According to r2SCAN+rVV10, hexagonal Al5C3N(0001) on zinc-blende aluminum antimonide (111)B has a work of separation (WoS) of 0.943 J/m^2, a shortest distance across the interface of 2.10 angstrom and an interfacial dipole shift of -1.95 eV. According to r2SCAN+rVV10, orthorhombic scandium monosilicide (010) on hexagonal hafnium(0001), fit 4 has a work of separation (WoS) of 2.62 J/m^2, a shortest distance across the interface of 2.87 angstrom and a ΔΦ (ScSi relative to Hf) of -1.91 eV. According to r2SCAN+rVV10 with HSE06 band edges, Cr(110) on SrF2(110) (fluorite structure) has an n-type Schottky barrier of 2.84 eV. At the r2SCAN+rVV10 with HSE06 band edges level, F-43m ScNiBi(100) on P-3m1 Mg3Sb2(10-11) shows an Ev(ScNiBi) - Ev(Mg3Sb2) of 0.745 eV and an Ec(ScNiBi) - Ec(Mg3Sb2) of 0.432 eV. At the r2SCAN+rVV10 level, hexagonal gallium nitride (11-20) on monoclinic ScAl3N4(010) [wurtzite (11-20)] shows a work of separation (WoS) of 4.33 J/m^2, a shortest distance across the interface of 1.89 angstrom and an interfacial dipole shift of 1.28 eV. At the r2SCAN+rVV10 level, cubic ZrMo2(100) on cubic Cu3VS4(100) shows a shortest distance across the interface of 2.41 angstrom and an interfacial dipole shift of -1.54 eV. At the r2SCAN+rVV10 level, tetragonal Hf2Ge(101) on titanium disilicide (010) (Fddd) shows a work of separation (WoS) of 3.33 J/m^2, a shortest distance across the interface of 2.48 angstrom and a ΔΦ (Hf2Ge relative to TiSi2) of -0.771 eV. At the r2SCAN+rVV10 with HSE06 band edges level, a platinum(001) coating on tellurium dioxide (101) shows an n-type Schottky barrier of 2.12 eV. According to DFT (r2SCAN), AlTa3N4 (Pm-3m) has a ΔEf of -0.86 eV/atom. According to r2SCAN+rVV10, B2 TiRe(100) on trigonal BaMg2As2(10-11), fit 2 has a shortest distance across the interface of 2.63 angstrom and an interfacial dipole shift of 1.90 eV. At the r2SCAN+rVV10 level, rhombohedral RbSmO2(0001) on tetragonal copper gallium sulfide (101), fit 2 shows a work of separation (WoS) of 0.200 J/m^2, a shortest distance across the interface of 3.26 angstrom and an interfacial dipole shift of -2.22 eV. At the r2SCAN+rVV10 with HSE06 band edges level, fcc gold(110)/hexagonal cadmium sulfide (10-10) (remark: this method failed a lab check: a barrier's change between two metals on one substrate) shows an n-type Schottky barrier of 0.482 eV and a p-type Schottky barrier of 1.71 eV. As measured, Au on CdS has a Schottky barrier for electrons of 0.78 eV (300 K, vacuum cleaved, photoresponse). At the r2SCAN+rVV10 with HSE06 band edges level, P4/mbm RbAlF4(001) on P63mc ZnO(10-10) shows an Ev(RbAlF4) - Ev(ZnO) of -0.851 eV and an Ec(RbAlF4) - Ec(ZnO) of 6.29 eV. According to r2SCAN+rVV10, Fm-3m Pb(100) on Cmcm CrB(010) has a work of separation (WoS) of 2.64 J/m^2, a shortest distance across the interface of 2.64 angstrom and a ΔΦ (Pb relative to CrB) of -0.414 eV. According to r2SCAN+rVV10 with HSE06 band edges, hexagonal zinc oxide (10-10) with an α-Cr2O3(01-12) overlayer has an Ev(Cr2O3) - Ev(ZnO) of -0.144 eV and an Ec(Cr2O3) - Ec(ZnO) of 1.88 eV. At the r2SCAN+rVV10 level, perovskite praseodymium scandate (101) on tetragonal Si3Ge(110) [diamond structure (100)], fit 2 shows a work of separation (WoS) of 1.69 J/m^2, a shortest distance across the interface of 1.63 angstrom and an interfacial dipole shift of -2.09 eV.